First-principles data

Compound, Symmetry, Theory, Long-wave refractive index by DMFT
FeTi2O2(PO4)2, P21/c, "PBEsol+DMFT at 600 K with no U on the anions, paramagnetic, at long wavelengths", 2.12